When a Rh interstitial in m-hafnium dioxide (net spin 0 μB at charge +1 and 1 μB at charge 0) is calculated with DD-r2SCAN (remark: one charge is never the lowest (negative U); the host also self-traps holes; such values missed their lab check), the vertical emission energy for recombination of a valence band hole with the defect in charge state 0 is 3.17 eV and the E_opt (vertical), hole photoionization to the valence band from charge +1 is 6.39 eV.